Calculated properties

In₆NP₅ (No. 156) was studied in GGA-PBEsol (remark: without LO-TO splitting), where its maximum zone-center phonon frequency (no LO-TO splitting) equals 492 cm^-1.